Simulation summary

Task: estimate the GGA-PBEsol result for InScSe₂ (P4/mmm) (remark: without LO-TO splitting).
Answer: highest Γ-point phonon frequency 169 cm⁻¹

Task: estimate the GGA-PBEsol result for Cs3KAg2As2 (Pm) (on the lattice of Cs3KAg2P2) (remark: doubtful).
Answer: electron effective mass m* 0.33 m_0

Task: estimate the HSE result for Sn₂In₂Te₅ (P3̄m1) (P3̄m1 ordered phase, 0% dissimilar pairs) (remark: doubtful: it includes the strain energy of another functional's geometry).
Answer: total energy with respect to the P3̄m1 configuration with 29% unlike-atom pairs 6.600 meV/atom

Q: What does r²SCAN give for ordered Zn₀.₅Hg₀.₅GeP₁.₅As₀.₅ (P1)?
A: The volume per atom is 21.8 Å³/atom.

Q: What does BEEF-vdW give for Hf4Mn (Ibam) (+1% biaxial strain in the (001) plane)?
A: The electronic DOS in a window of about ±0.2 eV centered on the Fermi energy is 1.149 states/eV per atom, the spin polarization around the Fermi energy is -6.62 % and the highest spin moment of any atom is 0.988 μ_B.

Task: estimate the PET-OMat-S (machine-learned potential) result for V₂FeCo₃ (C2) (remark: without LO-TO splitting).
Answer: highest Γ-point phonon frequency 320 cm⁻¹

Q: What does GGA-PBEsol give for CuMg₃O₄ (R3̄m)?
A: The volume per atom is 9.4 Å³/atom.

Task: estimate the PET-MAD-S 1.6 (machine-learned potential) result for Ga₆P₂AsSb₃ (P3m1) (biaxial ε_∥ = +1%, (0001) plane).
Answer: E_strained − E_unstrained 1.984 meV/atom and ⟨σ_∥⟩ (tension positive) 1.262 GPa

Task: estimate the r²SCAN result for MgPd5Al4 (P4/mmm).
Answer: volume per atom 14.6 Å³/atom

Task: estimate the rev-vdW-DF2 result for Nb₃TeS₅ (P31m).
Answer: volume per atom 20.3 Å³/atom

Task: estimate the r2SCAN+D3(BJ) result for Ca₂Al₂Te₅ (P3̄m1).
Answer: enthalpy of formation -1.09 eV per atom

Q: What does HSE give for UV2 (Fd-3m) (+4.5% uniaxial strain along [001]) (remark: without LO-TO splitting)?
A: The highest Γ-point phonon frequency is 302 cm⁻¹.

Task: estimate the HSE result for SnGe4Si7 (P3m1) (+3% biaxial strain in the (0001) plane, other dimensions held).
Answer: computed E_gap 0.44 eV

Task: estimate the GGA-PBEsol result for Mn₅Ni (P4/mmm) (remark: doubtful).
Answer: enthalpy of formation 0.01 eV per atom

Q: What does GGA-PBEsol give for SnTiO₃ (I4/m)?
A: The harmonic mean of the directional hole effective masses is 0.743 m_0.

Task: estimate the WC result for In₂Al₂NAs₃ (Pmm2) (remark: doubtful: it includes the strain energy of another functional's geometry).
Answer: enthalpy of formation -0.36 eV per atom